Calculated properties

Q: What does r²SCAN ΔSCF on r²SCAN+rVV10 geometries give for an O atom (in Cl2MoO2; bonded to Mo) of reacted MoO2Cl2 (inserted into a surface Si-Si bond) on Si(100)-(2×1), with one OH and one H on each dimer, and every OH on the same side of the row (coverage 0.85 per nm²) (remark: not checked against measurements; other products may be lower)?
A: The initial-state contribution to the O 1s core-level shift relative to O bonded to Mo in gas-phase MoO2Cl2 is -0.32 eV.

Q: What does ωB97M-V//ωB97X-D3(BJ) give for the Cr(O)H2 + O⁺ dissociation channel of the isolated, rearranged CrO2H2⁺ ion (remark: not checked against measurements; unsure, as CCSD(T) disagrees; the double hybrid and the other functionals disagree)?
A: The ΔE_diss(0 K) is 10.46 eV.

Task: estimate the B3LYP-D4/C-PCM result for the third transition state in the aqueous cleavage of the Si-O bond of SiF3-OSi(CH3)3 (a cluster model of a silylated oxide or low-k film) by HF with H3O⁺ (3 further explicit waters, etchant at 1 mol/L, its parts already together, associative path; at this point: Si-O forms).
Answer: r(Si–O_leaving) 1.832 Å, magnitude of the imaginary vibrational frequency 54 cm^-1, bond-forming Si–O distance 3.304 Å and bond angle between the attacking and departing groups 74 deg

Task: estimate the PBE0-D3(BJ)/SMD//B3LYP-D4 result for the aqueous oxidation of the Ga-As bond of Ga(OH)2(H2O)-AsH2 (a cluster model of GaAs) by H2O2 with H3O⁺ (3 further explicit waters, etchant at 1 mol/L, its parts already together, an alternative to the lowest path found, one-step oxidation) (remark: this method missed its lab check; a closed shell was kept, though an open one is lower; the metal has fewer neighbors than in many solids, so may react far more easily than its film; the metal may hold too few waters; ωB97M-V's barriers on metals are below measured ones).
Answer: free energy of activation ΔG_act (25 °C, max. rise from reactants or any prior minimum) 98.5 kJ/mol

Task: estimate the PBEsol (partly with r²SCAN force constants) + T-matrix and Boltzmann transport result for the Nb_Al defect in alpha-alumina (R-3c, no. 167) (orientation-averaged, defect charge -1, spin moment 3 μB, neglecting scattering by free electrons and holes) (remark: the same calculation in r2SCAN missed its lab check on dopants that give free carriers; the defect's scattering is probably a little low; leaves out scattering by the defect's spin or reorientation).
Answer: κph (T = 300 K, n_def = 1 × 10¹⁷ cm⁻³) 36.4 W/(m K), kL (300 K, defect conc. 1e18 cm⁻³) 36.2 W/(m K), phononic thermal conductivity at room temperature with 1 × 10¹⁹ defects per cubic centimetre 34.5 W/(m K), phononic thermal conductivity at room temperature with 1 × 10²⁰ defects per cubic centimeter 26.0 W/(m K) and lattice thermal conductivity at room temperature for a defect concentration of 1 × 10²¹ cm⁻³ 12.6 W/(m K)

Task: estimate the transition-state theory on HSE06-D3(BJ)//r²SCAN+rVV10 result for the reaction C2H3O2* + H2 → AcOH + H* at a full inhibitor layer of acetic acid (bound by AcOH + OH* → C2H3O2* + H2O; 3.4 per nm²) on amorphous SiO2 surface with an OH density of 4.1 nm⁻² (lateral cell area 1.45 nm², under 10 Pa of gas) (remark: r2SCAN+rVV10 missed its lab check on layers' densities and losses; one patch of a glass that a learned potential made; the loss may only thin the layer; the slab has a lower form).
Answer: log10(net TOF / s⁻¹) at 150 °C, without competing reactions -17.8, log10(net TOF / s⁻¹) at 250 °C, without competing reactions -14.0, log10(net TOF / s⁻¹) at 350 °C, without competing reactions -11.4 and log10(net TOF / s⁻¹) at 450 °C, without competing reactions -9.5

Q: What does one-shot HSE06 on r²SCAN+rVV10 orbitals and geometries give for a free-standing (001) slab of antipolar orthorhombic (Pbca) ZrO2 with 6 cation layers (indexed in a 10.1 × 5.3 × 5.1 Å basis, double-sided H2O adsorption, 5 per side per 53 Å² cell) (remark: not checked against measurements; some molecules are loosely bound and turn easily; sensitive to the arrangement of H; the k-mesh can miss a band edge)?
A: The ionization energy of the surface with the higher vacuum level is 7.36 eV, the ionization potential (IP) at the face with the lower vacuum level is 6.32 eV, the electron affinity χ on the side with the higher vacuum level is 1.74 eV, the electron affinity of the surface with the lower vacuum level is 0.71 eV and the calculated electronic band gap (counting any surface states) is 5.61 eV.

Q: What does r²SCAN+rVV10 give for the removal of one surface atom as RuBr3(g) on ruthenium (0001) surface, bare before adsorption, with 15.9 × 10¹⁴ Br atoms/cm² adsorbed (0.76 nm^2 surface supercell) (remark: not checked against measurements; a rebuilt layer, which a real surface needn't reach; an upper bound)?
A: The removal energy at the easiest site found, with any ligands taken from the surface is 2.27 eV.

Task: estimate the HSE06 on r²SCAN geometries result for an In atom (bonded to 5 O; 3.46 Å from the defect) at interstitial H (charge -1; as H on metal; nearest metals Ga at 1.5 Å, In at 2.3 Å, In at 2.9 Å, In at 3.1 Å and In at 3.3 Å) in amorphous In-Ga-Zn oxide (In:Ga:Zn = 2:1:1) (remark: such values missed their lab check, which had only other elements; a learned potential made the glass; usually not the lowest form at this charge; includes a lasting rearrangement of the glass).
Answer: QCC C_Q for In-115 -326 MHz

Q: What does transition-state theory on r²SCAN+rVV10 (no better than guessing on published processes) give for the initial uptake of HfCl4 after the inhibitor acetic acid (100 Pa; a full layer wherever it stays) on clean W(110) vs. a-Si3N4 bearing 4.3 NH2/nm² and 4.3 NH/nm² (precursor supplied at 10 Pa) (remark: this method missed its lab check on sticking probabilities; first steps on ideal surfaces, not a film's selectivity; one patch of a glass that a learned potential made; the limits are for a further step that takes 1 s or no time; the slab has a lower form; this approach missed its lab check on selectivity; uptake on Si3N4 may be too high; uptake on W(110) is rough)?
A: The lower limit of log_10[R_uptake(W(110))/R_uptake(Si3N4)] at 150 °C is -21.6, the lower limit of log_10[R_uptake(W(110))/R_uptake(Si3N4)] at 250 °C is -20.9, the lower limit of log_10[R_uptake(W(110))/R_uptake(Si3N4)] at 350 °C is -20.4, the upper limit of log10(R_W(110)/R_Si3N4) for uptake at 150 °C is -13.8, the upper limit of log10(R_W(110)/R_Si3N4) for uptake at 250 °C is -4.1 and the upper limit of log10(R_W(110)/R_Si3N4) for uptake at 350 °C is -3.6.

Task: estimate the RPBE//rev-vdW-DF2 result for the NH* + O* → OH* + N* step on the Si-terminated (110) facet of Mo5Si3 (remark: not checked against measurements).
Answer: reaction energy relative to isolated adsorbed species, without coadsorbate interactions 0.81 eV

Task: estimate the r2SCAN meta-GGA result for fluorine interstitial defect in amorphous In-Ga-Zn oxide of metal composition In:Ga:Zn = 3:2:1 (charge -1, as a fluoride ion, with F bonded to Ga at 2.04 Å, Zn at 2.22 Å, In at 2.26 Å) (remark: a learned potential made the glass).
Answer: maximum harmonic wavenumber ν̃_max of the defect atoms, host held fixed 346 cm^-1 and Bader charge q_Bader of that F -0.80 e

Task: estimate the HSE06 (partly with r²SCAN force constants) + T-matrix and Boltzmann transport result for the H_i defect in zinc blende boron nitride (1×10²⁰ cm⁻³ of defects in the -1 charge state, neglecting phonon-carrier scattering) (remark: the same calculation in r2SCAN missed its lab check on dopants that give free carriers; the defect's scattering is probably a little low).
Answer: κL at 200 K 931 W/(m K), κL at 400 K 370 W/(m K) and κL at 600 K 295 W/(m K)

Task: estimate the HSE06 (partly with r²SCAN force constants) + T-matrix and Boltzmann transport result for the Ni_i defect in aluminum nitride (uncharged defects at 1E20/cm3, mean over crystal directions) (remark: the same calculation in r2SCAN missed its lab check).
Answer: κL at 200 K 224 W/(m K), κL at 400 K 119 W/(m K) and κL at 600 K 83.4 W/(m K)

Task: estimate the LAK on r²SCAN geometries result for an O atom (bonded to 1 In, 1 Ga and 2 Zn; 3.29 Å from the defect) at interstitial H (charge +1; as a hydroxyl; nearest metals Zn at 2.3 Å, Zn at 2.4 Å, Ga at 2.5 Å, Ga at 2.8 Å and In at 3.2 Å) in a-InGaZnO4 obtained at a quenching rate of 270 K ps⁻¹ (remark: such values missed their lab check; a learned potential made the glass).
Answer: C_Q (e²qQ/h) of ¹⁷O -3.69 MHz

Task: estimate the harmonic transition-state theory on r²SCAN+rVV10//rev-vdW-DF2 result for the Pt(PF3)2* → Pt(PF3)* + PF3* reaction on silicon-terminated PtSi(011) (axes b < a < c) (remark: the same calculation in rev-vdW-DF2 missed its lab check on barriers).
Answer: 200 °C forward rate constant, log10(k/s⁻¹) 1.6, 300 °C forward rate constant, log10(k/s⁻¹) 3.6, 400 °C forward rate constant, log10(k/s⁻¹) 5.0 and common logarithm of the rate constant of the back reaction in s⁻¹ per site, at 300 °C and unit coverages 10.2

Q: What does PBE0-D3(BJ)//ωB97X-D3(BJ) give for the gas-phase ion-pair formation e⁻ + InMe(Me-amd) → InMe⁺ + Me-amd⁻ + e⁻ (Me-amd: N,N'-dimethylacetamidinato) (remark: not checked against measurements)?
A: The thermodynamic threshold energy at 0 K is 7.63 eV.

Task: estimate the HSE06 hybrid DFT result for the B_As defect in indium arsenide (remark: a further charge may be stable; a charge may not be stable; this method missed its lab check).
Answer: lowest thermodynamically stable charge state -2 e

Q: What does optB88-vdW//rev-vdW-DF2 give for the surface reaction Al(N(CH3)2)Br2(ads) → AlBr2(ads) + N(CH3)2(ads) on the Al termination of Al3Ta(110) (remark: this method puts whole depositions too far uphill)?
A: The reaction energy relative to isolated adsorbed species, without coadsorbate interactions is 0.63 eV.

Q: What does r2SCAN meta-GGA give for a Ga atom (bonded to 5 O at 1.89 to 2.02 Å) in amorphous In-Ga-Zn oxide (In:Ga:Zn = 1:2:1) (defect-free, quenched sample 1) (remark: such values missed their lab check; a learned potential made the glass)?
A: The ⁷¹Ga quadrupolar coupling constant C_Q is 14.8 MHz and the EFG asymmetry parameter η is 0.34.

Task: estimate the RPBE//rev-vdW-DF2 result for H adatom on Mo(110) precovered with 10.7 H atoms per nm² (cell cross-section 1.12 nm^2) (remark: the same calculation in rev-vdW-DF2 missed its lab check on clean surfaces).
Answer: formation energy relative to H2(g) -0.50 eV and change in E_ads with respect to the pristine surface (positive = less strongly bound) 0.08 eV

Task: estimate the RPBE + defect scattering theory result for the Hf_Si defect in molybdenum disilicide (I4/mmm, no. 139) (remark: not checked against measurements; only the initial slope, as a whole at.% may add far less).
Answer: Δρ0,avg/c in the dilute limit 17.1 μΩ cm per at.%

Q: What does HSE06 on r²SCAN geometries give for an O atom (bonded to 3 Ga; 3.53 Å from the defect) at interstitial H (charge +1; as a hydroxyl; nearest metals Ga at 2.5 Å, Ga at 2.6 Å, Ga at 2.9 Å, Ga at 3.0 Å and Ga at 3.3 Å) in amorphous Ga2O3 (remark: such values missed their lab check; a learned potential made the glass)?
A: The C_Q (e²qQ/h) of ¹⁷O is 6.29 MHz.

Task: estimate the PBEsol ΔSCF on r²SCAN+rVV10 geometries result for an N atom (bonded to 2 C and Hf, and to W of the surface; one of 3 alike) of intact adsorbed Hf(NMe2)4 on bare W(110) (coverage 0.88 per nm²) (remark: not checked against measurements; at best metastable, as a reacted form is lower).
Answer: work-function-corrected N 1s BE shift (adsorbate-free surface Φ added) relative to N bonded to 2 C and Hf in gas-phase TDMAHf 0.66 eV

Task: estimate the rev-vdW-DF2 result for parallel-aligned 2L InSe under interlayer sliding from AbbA-BccB to AbbA-CaaC stacking (under -4% biaxial strain, stacking listed bottom to top, anions in uppercase) (remark: not checked against measurements; sensitive to the choice of valence shells).
Answer: FK-model line energy of a shear stacking boundary 0.601 eV/nm, Frenkel-Kontorova tensile soliton energy 1.045 eV/nm and Frenkel–Kontorova width of a tensile-type domain wall 6.64 nm

Q: What does r²SCAN on HSE06 geometries give for the v_Ti-v_O associate in tetragonal strontium titanate (I4/mcm, no. 140) (charge -1, spin 1/2, on the O site with 4 Sr and 2 Ti at a mean 2.49 Å, about C1 symmetry, nucleus: Sr with 12 O at 2.64 to 3.02 Å, 3.02 Å from the atom with the most spin) (remark: this charge is never the stable one; some of the distortion may be the host's own)?
A: The ⁸⁷Sr QCC (eQV_zz/h) is 26.1 MHz and the spin density integrated over the atom's Voronoi cell is 0.000 electrons.

Q: What does PBE0-D3(BJ)//ωB97X-D3(BJ) give for the reaction HO2(g) + e⁻ → OH⁺(g) + O(g) + 2e⁻ (parent molecule: hydroperoxyl radical) (remark: not checked against measurements)?
A: The thermodynamic threshold energy at 0 K is 15.84 eV.

Task: estimate the ωB97M-V/C-PCM//B3LYP-D4 with no outer waters and a literature proton hydration energy result for the reduction half-reaction [CoF2(H2O)4]⁺ + e⁻ → [CoF2(H2O)4] in water (remark: the same calculation in ωB97M-V/SMD missed its lab check).
Answer: standard half-cell reduction potential versus SHE 2.05 V

Q: What does RPBE//rev-vdW-DF2 give for the transformation of surface-bound Ti(NH)F into surface-bound Ti(HF)N on the nitrogen/titanium-terminated (100) face of TiN (remark: probably too high; no saddle, and the path may rise further; a reactant or product has no intact minimum)?
A: The forward barrier on the proposed reaction coordinate, measured from the adsorbed reactant is 2.57 eV.

Task: estimate the r2SCAN meta-GGA result for wurtzite AlN doped with 8.33% B on the cation sites, with the dopants aligned in continuous columns along the c axis (Al44B4N48 cell at zero stress, uniform ferroelectric switching through the h-BN-like structure) (remark: the same calculation in r2SCAN+rVV10 missed its lab check; real films switch at far lower fields).
Answer: theoretical intrinsic coercivity from the steepest slope of the polarization-reversal path, forward 37.6 MV/cm and Ec,int from the path's maximum slope, backward direction 37.6 MV/cm

Task: estimate the r²SCAN+rVV10 result for HNMe2 adsorbed on bare In0.5Ga0.5As(110) (molecular adsorption, coverage 0.69 nm⁻²) (remark: the alloy is an ordered stand-in).
Answer: closest bonding distance of adsorbate N to surface Ga 2.14 Å, largest change in carbon-nitrogen bond length on adsorption 0.023 Å, largest change in nitrogen-hydrogen bond length on adsorption 0.012 Å and largest change in carbon-hydrogen bond length on adsorption -0.010 Å

Task: estimate the ωB97M-V/SMD//B3LYP-D4 result for the combined attack of H3PO4(aq) and H3O⁺(aq) that cleaves the Si–N bond in silicon nitride modeled as the cluster Si(NH2)3-NHSiH3 (3 more waters included explicitly, 1 mol dm⁻³ etchant with its components already associated, proceeds associatively) (remark: this method missed its lab check; probably overstates the barrier, as another protonated group would leave first; ωB97M-V's Si-N barriers are far below those from measured etch rates).
Answer: ΔG‡ component at 25 °C from the electronic energy in vacuum 30.5 kJ/mol, implicit-solvent correction to the activation free energy at 25 °C 22.8 kJ/mol, zero-point energy contribution to the Gibbs free energy of activation at 25 °C -8.9 kJ/mol, thermal enthalpy contribution to ΔG‡ at 25 °C 0.3 kJ/mol and entropic component of the activation free energy (−TΔS, 25 °C) -2.6 kJ/mol